First-principles data

Measurements on AlF3 (R-3c) find a band gap of 11.0 eV (approximate value). We ran G₀W₀@r2SCAN on α-AlF3 (R-3c) (start: r²SCAN) and found that its minimum direct band gap Eg (G0W0 on r2SCAN) is 13.74 eV and its energy of the minimum direct gap above Eg in r²SCAN-based G₀W₀ is 0.00 eV. We ran r2SCAN with independent particles and HSE06's gap on Ti(SeO3)2 (P21/c, no. 14) (gap: HSE06, wavelength: 589, thickness: 500) and found that its difference in optical absorption threshold between polarizations is 0.16 eV, its absorption coefficient at 589 nm is 0.00 per μm, its photovoltaic efficiency limit for an absorber thickness of 500 nm is 0.0 %, its independent-particle electronic dielectric constant is 4.14 and its Abbe coefficient is 19.7. When ThSbSe (P4/nmm, no. 129) is calculated with r2SCAN+rVV10, the net magnetization is 0.00 μB per atom. When LiNbO3-type ZnTiO3 (R3c) is calculated with DD-RSH-CAM with spin-orbit coupling, the theoretical lowest direct band-to-band transition energy minus band gap in DD-RSH-CAM is 0.09 eV. When rhombohedral LaCuO3 is calculated with Meep, on r2SCAN+U with the gap of HSE06, the wire-grid ER (365 nm) is 19.6 dB and the WGP transmittance T at λ = 365 nm is 63 %. When fresnoite (Ba2TiSi2O8) is calculated with r2SCAN, the ΔEf is -3.29 eV per atom. We ran Boltzmann equation in r2SCAN on ordered In0.75Al0.25As (P-43m, no. 215) and found that its wave-like tunneling fraction of the lattice thermal conductivity at 300 K from the Boltzmann transport equation with r2SCAN is 0.84 %, its κL anisotropy (max/min) at 300 K from the r²SCAN phonon BTE is 1.00, its minimum principal component of κph(300 K) from the BTE at the r²SCAN level is 17.45 W/m-K, its ⟨Γ/ω⟩ (phonon BTE, r2SCAN, 300 K) is 0.58 % and its average κL (r2SCAN, 300 K) is 17.45 W/m-K. When Ba3Au4Ge4 (Immm, no. 71) is calculated with r2SCAN, the ΔEf is -0.64 eV per atom. We ran r2SCAN on Al4SiO8 (C2/m, no. 12) and found that its phononic thermal conductivity κph parallel to the crystallographic a axis at 300 K from the BTE at the r2SCAN level is 17.18 W/m-K, its b-axis κl at T = 300 K obtained by solving the BTE with the r²SCAN functional is 41.43 W/m-K, its lattice contribution to the c-axis thermal conductivity at 300 K from Boltzmann transport theory at the r2SCAN level is 22.59 W/m-K, its MFP below which phonons contribute 50% of κ_lat at 300 K (r²SCAN, BTE) is 50.2 nm, its isotropic average of the lattice thermal conductivity tensor at 300 K without isotopic disorder (phonon Boltzmann equation, r2SCAN meta-GGA) is 27.85 W/m-K and its r2SCAN BTE 4ph share of heat-carrying phonon scattering at T = 300 K is 3.4 %. When Cs2GeF6 (Fm-3m, no. 225) is calculated with a calculation of effective masses (r2SCAN on HSE06's structure, without spin-orbit coupling), the minimum VB1–VB2 splitting over states near the VBM is 0.00 eV, the energy separation between the VBM and the opposite-spin valence band edge is 0.00 eV and the energy separation between the highest and second-highest valence bands at the VBM k-point is 0.00 eV. We ran HSE06 with spin-orbit coupling where it matters, at 300 K on MgZn2Se3 (Cc, no. 9) and found that its m*_DOS,e (HSE06) is 0.16 mₑ. When LaF3 (P63/mmc, no. 194) is calculated with strained cells' stresses (r2SCAN+rVV10), the input longitudinal modulus for the AMSET calculation is 178 GPa. We ran r2SCAN on SrMg2O3 (Cmc21, no. 36) (no spin) and found that its theoretical band gap is 4.00 eV. We ran r2SCAN+rVV10 on Hg8Te7Se (F-43m) and found that its ΔEf is -0.17 eV per atom. We ran r2SCAN on CuHgSe2 (P21/c, no. 14) and found that its shear elastic modulus is 14 GPa and its Young's modulus of elasticity is 38 GPa. We ran r2SCAN on Ti3GaO (Cmcm, no. 63) and found that its relative spread of the superconducting gap over the Fermi surface (r2SCAN, with any SOC correction) is 63 %, its defect-free London length λL calculated with r2SCAN, including the spin-orbit correction if any is 75 nm, its coherence length ξ of the defect-free superconductor from r2SCAN, with any correction for spin-orbit interaction is 99 nm, its λ⟨ω²⟩ (r2SCAN, with any SOC correction) is 459 meV², its logarithmic average phonon frequency ω_log in r2SCAN, including any spin-orbit correction is 22.9 meV and its thermodynamic critical magnetic field at 0 K is 35 mT.